Simulation summary

Within HSE12s, the Y_In× defect in a sheet of yttrium indium iodide (YInI6) (32-atom host supercell) is found to have an ionisation energy of 7.29 eV.

Within vdW-DF-cx, a (0 0 1)-oriented surface of indium orthotantalate (InTaO4) (C2/m, #12) (thickness t = 19.9 Å) is found to have an ionisation energy of 8.29 eV.

Within HSE06 hybrid DFT, the (010) surface of HgZn4S3Te2 (Cm) (8.1 Å film) is found to have an ionisation energy of 6.14 eV.

Within HSE06 hybrid DFT, Hg2Cd3S3Se2(1 0 0) surface (C2, #5) (thickness t = 4.7 Å) is found to have an ionisation energy of 6.39 eV.